First-principles data

Within RPBE, the V(Zr)–Ni(Zr) pair in rock-salt ZrN (at the global minimum of its migration energy profile) (remark: a rival form or path lies close; not checked against measurements) is found to have an Ω_rel of -3.6 Å3. An O atom (of a hydroxyl; neighbours Zn at 2.07 Å (which has 5 O), In at 2.25 Å (5 O), In at 2.26 Å (4 O); H at 0.993 Å; 0.99 Å from the defect) at interstitial H (charge -1; as a hydroxyl; nearest metals Zn at 2.4 Å, Zn at 2.4 Å, Zn at 2.4 Å, Zn at 2.4 Å and In at 2.5 Å) in non-crystalline In-Zn oxide of metal composition In:Zn = 1:2 was studied in DFT (r2SCAN) (remark: such values missed their lab check; a learned potential made the glass; it may ionize in a larger cell; metals trap two of the electrons, and in HSE06 such forms are almost never as stable as charge +1), where its C_Q (e²qQ/h) of ¹⁷O equals -4.58 MHz and its ηQ equals 0.14. Within r²SCAN+rVV10 + harmonic transition-state theory on rescaled r²SCAN geometries and vibrations, interstitial He diffusion in RhSi in Pnma, No. 62 (migrating helium ejects and replaces a lattice silicon atom, in the [100] direction, where transport is slowest) (remark: not checked against measurements) is found to have a common logarithm of the diffusion constant in m² s⁻¹ at 100 °C of -22.5, a common logarithm of the diffusion constant in m² s⁻¹ at 400 °C of -14.9, a common logarithm of the diffusion constant in m² s⁻¹ at 800 °C of -11.5, an activation energy for diffusion from the Arrhenius slope at 400 °C of 1.25 eV and a log10 of the diffusion pre-exponential factor D0 (m²/s) at 400 °C of -5.6. Within rev-vdW-DF2, the band of the C-H stretch of CH3 bonded to Si (one mode per cell) at the reacting site after the step SiMe3Cl → SiMe3* + Cl* on clean (-111) surface of HfO2 in the monoclinic phase (simulation cell of 1.3 nm²) (remark: not checked against measurements; the product may have lower forms) is found to have an absolute IR intensity A per cell (E-field perpendicular to the surface) of 5.0 km/mol. The point defect Pd(Ga) in CuAu-type In0.5Ga0.5As (alternating In and Ga (001) planes (real alloy largely random), charge state -1) was studied in DFT (r2SCAN), where its As Bader charge averaged over 3 atoms located 2.4 Å from the center of the defect equals -0.50 e, its q_Bader(As) for one atom 2.5 Å from the defect center equals -0.52 e, its In Bader charge averaged over 4 atoms located 4.0 Å from the center of the defect equals 0.69 e, its In Bader charge averaged over 4 atoms located 4.1 Å from the center of the defect equals 0.69 e, its Ga Bader charge averaged over 4 atoms located 4.3 Å from the center of the defect equals 0.66 e and its q_Bader(As) for one atom 4.9 Å from the defect center equals -0.70 e. Within optB88-vdW//rev-vdW-DF2, Ni(CH3NC(CH3)NCH2)* → Ni* + CH3NC(CH3)NCH2* on the Al-terminated Ni2Al3(10-11) surface (remark: this method puts whole depositions too far uphill) is found to have a reaction energy E_rxn, non-interacting separate adsorbates of -0.25 eV. Within hybrid DFT (HSE06), Pt3Ge2 in Cmcm (remark: not checked against measurements; the lattice has imaginary phonons at 295 K in one or more functionals) is found to have a ballistic conductance per unit area across the (001) plane of 0.515 ×10¹⁵ S/m², a ballistic conductance per unit area across the (100) plane of 0.741 ×10¹⁵ S/m², a ballistic conductance per unit area across the (010) plane of 0.498 ×10¹⁵ S/m², a ballistic conductance per unit area across the (110) plane of 0.722 ×10¹⁵ S/m², a ballistic conductance per unit area across the (101) plane of 0.694 ×10¹⁵ S/m² and a ballistic conductance per unit area across the (011) plane of 0.507 ×10¹⁵ S/m². The etch step (*CH2)SiF3 + HF(g) + NH3(g) → *CH3 + NH3(g) + SiF4(g) (HF breaking the last Si-C back bond, with NH3 as the proton's relay) on α-cristobalite SiO2(101) surface with 4.9 single silanols/nm² (in-plane cell area of 1.63 nm²) was studied in HSE06-D3(BJ)//r²SCAN+rVV10 with a ωB97M-V cluster correction (remark: r2SCAN+rVV10 missed its lab check on barriers; a barrierless path may exist; a higher saddle may lie on the way; the saddle covers only a later part of the step; the saddle covers only part of the step), where its reverse barrier from the adsorbed products equals 1.71 eV.